Computed values

We ran r²SCAN+rVV10 on RbPt2IrSe6 (P63/mcm) and found that its modulus of rigidity is 17 GPa and its Young's modulus (Y) is 43 GPa.